| Compound | Space group | Method | Remark | Mean electron mass [electron masses] |
|---|---|---|---|---|
| monoclinic Zn₃MgCd₂S₆ | Pm | DFT (PBEsol) | - | 0.17 |
| cubic PtAl₂In₆O₈ | Fm3̄m | HISS+SOC | - | 0.25 |
| monoclinic ordered CuCNSe₀.₅S₀.₅ | Cm | r2SCAN meta-GGA | doubtful | 1.09 |
| monoclinic AuYSrSe₂S | Pm | r2SCAN meta-GGA | - | 0.37 |
| CaYPS | R3m | DFT (PBEsol) | doubtful | 0.27 |
| HfSn2GeO8 | Cmmm | HSE06 hybrid DFT | - | 0.30 |
| tetragonal AlNi₂Hf₂Sb | I4̄2d | DFT (PBEsol) | - | 0.51 |
| CaBiBS4 | C2/m | r2SCAN+D3(BJ) | doubtful | 0.44 |